Q: What does rev-vdW-DF2 give for P_Se substitutional impurity in unsupported Janus monolayer WSSe with 2H structure (remark: a carrier spreads over the cell; such values missed their lab check)?
A: The transition level ε(0/-1) measured from the VBM is 0.45 eV, the transition level ε(0/-1) measured down from the CBM is 1.29 eV and the (0/-1) transition level referenced to vacuum is -5.19 eV.